DFT results

Task: estimate the ωB97M-V//ωB97X-D3(BJ) result for MoCl4⁻ formation from gaseous MoCl4(NH2) by electron-induced dipolar dissociation with loss of NH2⁺ (remark: not checked against measurements).
Answer: thermochemical threshold energy at 0 K 10.22 eV